| compound | space group | functional | remark | net moment [μB/atom] |
|---|---|---|---|---|
| Zr$_{31}$GeN$_{32}$ | Pm-3m | r2SCAN | - | 0.0 |
| KAgO | I4/mmm | r2SCAN | - | 0.0 |
| Cd$_2$Tl$_5$ | I4/mmm | r2SCAN+rVV10 | - | 0.0 |
| BaPd(SeO$_3$)$_2$ | C2/c | HSE06 | - | 0.0 |
| VP$_2$O$_7$ | C2/c | r2SCAN+U | the magnetic order is undecided | 0.0 |
| Sc8SbSi7O28 | Cm | PBEsol | the magnetic order is undecided | 0.0 |
| MgVO3 | Pnma | r2SCAN+U | - | 0.0 |
| 4H-SnS2 | P63mc | vdW-DF-cx | - | 0.0 |
| SbSe | P-3m1 | r2SCAN+D4 | - | 0.0 |
| Sr$_3$Pd$_2$Ga$_9$ | Immm | r2SCAN+rVV10 | - | 0.0 |
| Ga12Al3BiP16 | I-43m | r2SCANh | - | 0.0 |
| Rb$_2$MgV$_2$O$_7$ | P-42$_1$m | r2SCAN+U | - | 0.0 |